Simulation summary

compound, space group, case, functional, result
ZrPt8, "I4/mmm, no. 139", (301) surface, "BEEF-vdW, on RPBE's structures", adsorption energy of H by BEEF-vdW -0.33 eV; adsorption energy of S by BEEF-vdW -1.74 eV; adsorption energy of H less that of S by BEEF-vdW 1.41 eV
Mo2RuB2, "P4/mnc, no. 128", "(212) surface, slab: large", "BEEF-vdW, on RPBE's structures", adsorption energy of H by BEEF-vdW -0.71 eV
GdCu3Al2, Cmmm, (110) surface, "BEEF-vdW, on RPBE's structures", adsorption energy of H by BEEF-vdW -0.50 eV; adsorption energy of CO by BEEF-vdW -1.28 eV; adsorption energy of H less that of CO by BEEF-vdW 0.78 eV
Th2Au2In, "P4/mbm, no. 127", (201) surface, "BEEF-vdW, on RPBE's structures", adsorption energy of H by BEEF-vdW -0.59 eV; adsorption energy of CO by BEEF-vdW -1.89 eV; adsorption energy of H less that of CO by BEEF-vdW 1.30 eV
Mo3C2, "R-3c, no. 167", (01-12) surface, "BEEF-vdW, on RPBE's structures", adsorption energy of H by BEEF-vdW -0.48 eV; adsorption energy of N by BEEF-vdW -0.79 eV; adsorption energy of H less that of N by BEEF-vdW 0.31 eV
TiPt8, "I4/mmm, no. 139", (301) surface, "BEEF-vdW, on RPBE's structures", adsorption energy of H by BEEF-vdW -0.32 eV; adsorption energy of S by BEEF-vdW -1.69 eV; adsorption energy of H less that of S by BEEF-vdW 1.38 eV
NbGaGe, "Fdd2, no. 43", "(110) surface, slab: large", "BEEF-vdW, on RPBE's structures", adsorption energy of H by BEEF-vdW -0.35 eV
YZr4N4, "C2/m, no. 12", "(31-2) surface, slab: large", "BEEF-vdW, on RPBE's structures", adsorption energy of H by BEEF-vdW -0.66 eV
CaNi4Ga8, "I4/mmm, no. 139", (100) surface, "BEEF-vdW, on RPBE's structures", adsorption energy of H by BEEF-vdW 0.03 eV; adsorption energy of CO by BEEF-vdW -0.82 eV; adsorption energy of H less that of CO by BEEF-vdW 0.86 eV
HfZr3, P6/mmm, "(40-41) surface, slab: large", "BEEF-vdW, on RPBE's structures", adsorption energy of H by BEEF-vdW -0.74 eV
NiPdSi2, "Pmc21, no. 26", "(110) surface, slab: large", "BEEF-vdW, on RPBE's structures", adsorption energy of H by BEEF-vdW -0.52 eV; adsorption energy of S by BEEF-vdW -1.395 eV; adsorption energy of H less that of S by BEEF-vdW 0.88 eV
NaBa3O, "Amm2, no. 38", (011) surface, "BEEF-vdW, on RPBE's structures", adsorption energy of H by BEEF-vdW -0.73 eV
AlB2-type TiB2, "P6/mmm, no. 191", (10-11) surface, "BEEF-vdW, on RPBE's structures", adsorption energy of H by BEEF-vdW -0.86 eV
HfTeSe, "P3m1, no. 156", (0001) surface, "BEEF-vdW, on RPBE's structures", adsorption energy of H by BEEF-vdW 1.14 eV
Zr2CoNi6, "C2/m, no. 12", (001) surface, "BEEF-vdW, on RPBE's structures", adsorption energy of H by BEEF-vdW -0.62 eV
gamma′-Ni3Al, "Pm-3m, no. 221", (111) surface, "BEEF-vdW, on RPBE's structures", adsorption energy of H by BEEF-vdW -0.60 eV; adsorption energy of O by BEEF-vdW -0.31 eV; adsorption energy of H less that of O by BEEF-vdW -0.29 eV